| Compound | Symmetry | System | Functional | Remark | Result |
|---|---|---|---|---|---|
| LiNbO3-type ZnGeO3 | R3c | Fe substituting for Ge, 1 in 8 | PBEsol | doubtful | theoretical maximum bandgap in the neighbourhood of the Fermi energy 0.789 eV |
| Ga2Al8P4Sb5As | C2 | - | r2SCAN | - | volume 24.9 Å³ per atom |
| HfTaNb6 | Amm2 | Mn substituting for Ta, 25% Mn | rev-vdW-DF2 | - | electronic density of states near the Fermi level (within about 0.4 eV) 1.337 states/eV per atom |
| Nb2RuSi2 | C2/m | neutral missing Nb atom (v_Nb), cell size N_atoms = 30 | r2SCAN | - | theoretical HOMO-LUMO gap 0.000 eV |
| Mn6Co5Ge | Cmmm | (010) facet, 12.1 Å thick | r2SCAN | - | electronic density of states near the Fermi level (within about 0.2 eV) 0.470 states/eV per atom; near-EF spin polarization -6.50 %; largest atomic spin magnetic moment 3.770 μB |
| Fr2GeAs2 | C2/c | neutral Ge self-interstitial (Ge_i), 30-atom host supercell, chemical potentials taken from the elemental phases | PBEsol | - | formation energy 1.17 eV |
| Ti2Cr | I4/mmm | (101) facet, 5.8 Å thick | TM | - | electronic density of states near the Fermi level (within about 0.2 eV) 1.450 states/eV per atom |
| Sc2HfIn3 | P4/mmm | (101) surface, 12.2 Å film | r²SCAN+D3(BJ)-ATM | - | theoretical E_gap 0.00 eV |
| chalcopyrite CuAlSe2 | I-42d | Ru substituting for Al, 1 in 10 | PBEsol | - | net magnetic moment of the simulation cell (spin only) 1 μB; largest atomic spin magnetic moment 0.574 μB |
| FeCo3B2 | Fmm2 | - | MACE-MPA-0 (machine-learned potential) | - | elastic Debye temperature θD 649.5 K |
| Ru2RhAl3 | P-3m1 | - | HSE06 | - | electronic density of states near the Fermi level (within about 0.4 eV) 0.298 states/eV per atom |
| GeSi3C | R-3m | (11-20) facet, 7.2 Å thick | HSE06 | doubtful: it includes the strain energy of another functional's geometry | surface energy per unit area 1.20 J/m^2 |
| Ti3Ni | Pm-3n | Co on the Ni site (Co_Ni), on 1 of 8 sublattice sites | r2SCAN | - | unit cell dimension a 4.914 Å; mean dopant–neighbour distance over the 12 closest atoms 2.732 Å; relative change in mean atomic volume -0.179 % |
| Sc4ZrNi5 | P4/mmm | - | MACE-MPA-0 (machine-learned potential) | - | heat of formation -0.47 eV/atom |
| Ga7Te10 | R32 | C substituting for Ga (site 1 of 3), 1 in 14 | HSE06 | doubtful | net magnetic moment of the simulation cell (spin only) 0.500 μB; largest atomic spin magnetic moment 0.067 μB |
| Ba2MgS2I2 | I4/mmm | - | HSE06 | - | theoretical E_gap 3.26 eV |